Computed values

| formula | symmetry | theory | energy of mixing ΔE_mix (reference states: Hg₂GeTe₄ and Zn₂GeTe₄, both in space group I4̄) [meV/atom] |
|---|---|---|---|
| ordered Zn₁.₅Hg₀.₅GeTe₄ | #5 | DFT-PBEsol | 0.771 |